Computed values

Task: estimate the mBEEF result for Pt₈Te(001) (I4/mmm) (5.9 Å film) (remark: doubtful: it includes the strain energy of another functional's geometry).
Answer: γ_surf 1.57 J m⁻²

Q: What does r²SCAN+D3(BJ)-ATM give for Ga₂OSc₄(100) (I4/mmm) (6.3 Å film)?
A: The γ_surf is 1.61 J m⁻².

Task: estimate the HSE12s result for Pd₅Pt₂(001) (C2/m) (6.1 Å film) (remark: doubtful: it includes the strain energy of another functional's geometry).
Answer: γ_surf 1.51 J m⁻²

Q: What does DFT (PBEsol) give for AuFeSb₄(010) (P2₁/c) (6.4 Å film)?
A: The γ_surf is 0.69 J m⁻².

Q: What does EAM (force field) give for TaTi₈(110) (I4/mmm) (12.2 Å film)?
A: The γ_surf is 1.28 J m⁻².

Task: estimate the HISS result for the (110) surface of Al2SSe2 (Imm2) (10.8 Å film) (remark: doubtful: it includes the strain energy of another functional's geometry).
Answer: γ_surf 0.48 J m⁻²

Q: What does r2SCAN meta-GGA give for GeO₈Sc₄(110) (C2/m) (8.9 Å film)?
A: The γ_surf is 1.52 J m⁻².

Q: What does r2SCAN meta-GGA give for Ca₂Ga₂Sr(101) (P4/mbm) (7.7 Å film) (remark: doubtful: it includes the strain energy of another functional's geometry)?
A: The γ_surf is 0.67 J m⁻².

Task: estimate the EAM (force field) result for Al₃Cu₄(112̄0) (R3m) (6.8 Å film).
Answer: γ_surf 1.32 J m⁻²

Task: estimate the SevenNet-l3i5+D3(BJ) (machine-learned potential) result for AgBi₂FO₃(010) (P2₁/m) (7.1 Å film).
Answer: γ_surf 0.59 J m⁻²

Q: What does PET-OMat-S (machine-learned potential) give for Ag₆Au₇(101̄1) (R3̄m) (4.6 Å film)?
A: The γ_surf is 0.70 J m⁻².

Q: What does PET-OMAD-S (machine-learned potential) give for the (10-10) surface of LaCuGa (P-62m) (6.1 Å film)?
A: The γ_surf is 1.05 J m⁻².

Q: What does DFT-LDA give for NiRu₄Si₅(100) (C2/m) (17.6 Å film) (remark: doubtful: it includes the strain energy of another functional's geometry)?
A: The γ_surf is 1.96 J m⁻².

Task: estimate the DFT (PBEsol) result for the (110) surface of ZrNbRu2 (Fm-3m) (4.5 Å film).
Answer: γ_surf 2.02 J m⁻²

Q: What does EAM (force field) give for MoNi₂(112̄0) (P6/mmm) (10.1 Å film)?
A: The γ_surf is 1.72 J m⁻².

Task: estimate the r²SCAN+SOC result for SSiY₂(001) (I4₁/amd) (11.3 Å film).
Answer: γ_surf 0.78 J m⁻²